DFT results

ordered SnWS₂Te₀.₅Se₁.₅ in P3m1, no. 156; rVV10 (remark: doubtful: the cell and its end members may not have kept one structure); energy of mixing from SnWS2Se2 and SnWS2Te2 in the P3m1 structure 28.02 meV/atom